{"formula": "BiTaO2F4", "sg": "I-4m2", "xc": "DFT (r2SCAN)", "V/N [Å³ per atom]": 14}
{"formula": "ZrV2O6I2", "sg": "#164", "xc": "hybrid DFT (HSE06)", "theoretical band gap [eV]": 2.8}
{"formula": "PtIn2I6", "sg": "#225", "xc": "r2SCAN+rVV10", "ρ_calc [g/cc]": 6.03, "formation energy with respect to competing phases [meV atom⁻¹]": 235, "crystal binding energy relative to isolated atoms [eV/atom]": 2.55}
{"formula": "Ca2MgCd2", "sg": "#139", "xc": "DFT (r2SCAN)", "formation energy from the elements [eV/atom]": -0.2}
{"formula": "Li3TlTiSe4", "sg": "#160", "case": "temperature: 600, doping: 21", "xc": "DFT (r2SCAN)", "electron conductivity effective mass at n = 10²¹ cm⁻³ and 600 K [m0]": 2.73, "N_v*K* (n-type, n = 10²¹ cm⁻³, T = 600 K)": 1.6, "n-type PF_max (best axis, 600 K, τ = 10 fs) [μW/(cm K²)]": 33.2, "inertial (conductivity) effective mass at 10²¹ holes/cm³ and 600 K [m0]": 3.39, "p-type Fermi surface complexity factor N_v*K* (10²¹ cm⁻³, 600 K)": 1.9, "maximum p-type power factor along the best axis at 600 K (τ = 10 fs) [μW/(cm K²)]": 44.6}
{"formula": "BaPd2As4", "sg": "#139", "xc": "DFT (r2SCAN)", "V/N [Å³ per atom]": 24}
{"formula": "Ti2InH2", "sg": "I4/mmm", "xc": "DFT (r2SCAN)", "formation energy from the elements [eV/atom]": -0.4}
{"formula": "Cs2ReI6", "sg": "#225", "xc": "hybrid DFT (HSE06)", "theoretical band gap [eV]": 2.0}
{"formula": "Cs2AgPdI5", "sg": "#25", "xc": "r2SCAN+rVV10", "magnetic moment [μB/atom]": 0.0}
{"formula": "CaSiF6", "sg": "R-3", "xc": "DFT (r2SCAN)", "B_0 [GPa]": 12, "shear modulus [GPa]": 20, "Young's modulus of elasticity [GPa]": 38}
{"formula": "KSi4(SeH)3Se7", "sg": "#2", "xc": "r2SCAN+rVV10", "bulk modulus [GPa]": 10}
{"formula": "wurtzite ZnO", "sg": "P63mc", "xc": "DFT (r2SCAN)", "ρ_calc [g/cc]": 5.70, "formation energy with respect to competing phases [meV atom⁻¹]": -968, "crystal binding energy relative to isolated atoms [eV/atom]": 3.77, "measured": "density = 5.68 g/cm³ (zincite, from specific gravity), cohesive energy = 3.8 eV per atom (heat of atomization, solid oxide)"}
{"formula": "B19 Ti2NiCu", "sg": "#25", "xc": "DFT (r2SCAN)", "ρ_calc [g/cc]": 6.62, "D(E_F) [per eV per atom]": 0.82}
{"formula": "Na4BiGaO6", "sg": "#5", "xc": "hybrid DFT (HSE06)", "theoretical smallest direct gap [eV]": 3.41, "ρ_calc [g/cc]": 5.46, "formation energy with respect to competing phases [meV atom⁻¹]": 22}
{"formula": "Tl2FeGaSe4", "sg": "#115", "xc": "r2SCAN+rVV10", "magnetic moment [μB/atom]": 0.0}
{"formula": "Tm3ScNi8Sn4", "sg": "#187", "xc": "r2SCAN, Reuss's bound at 300 K", "r2SCAN Reuss-averaged bulk modulus at 300 K [GPa]": 113.7}
{"formula": "fluoroperovskite caesium calcium fluoride", "xc": "DFT (r2SCAN)", "ion-clamped dielectric constant": 2.27, "min. optical phonon freq. [cm-1]": 94, "highest phonon frequency [cm-1]": 454}
{"formula": "Li2WO4·H2O", "sg": "#1", "xc": "DFT (r2SCAN)", "shear modulus [GPa]": 13.7, "Young's modulus of elasticity [GPa]": 35.1}
{"formula": "BaHf2SnO6", "sg": "#160", "xc": "r2SCAN+rVV10", "ρ_calc [g/cc]": 8.16, "formation energy with respect to competing phases [meV atom⁻¹]": 93, "crystal binding energy relative to isolated atoms [eV/atom]": 6.84}
{"formula": "K3VO4", "sg": "I-42m", "xc": "DFT (r2SCAN)", "theoretical smallest direct gap [eV]": 4.21}
{"formula": "chalcopyrite ZnSiP2", "sg": "I-42d", "xc": "DFT (r2SCAN)", "formation energy from the elements [eV/atom]": -0.4, "measured": "formation enthalpy = -123.9 kJ/mol"}
{"formula": "Zr2NCl2", "sg": "#164", "xc": "r2SCAN+rVV10", "bandwidth of hyperbolic dispersion [eV]": 1.21, "chroma C*": 9, "color coordinate L*": 73, "colour coordinate a*": -2, "CIELAB b*": 8, "lowest principal plasma energy [eV]": 0.43}
{"formula": "BiAsO3", "sg": "#14", "xc": "HSE06+D3", "static ε_r": 48}
{"formula": "LiRuP", "sg": "#129", "xc": "isotropic Eliashberg theory in PBEsol", "isotropic Eliashberg T_c [K]": 0.0}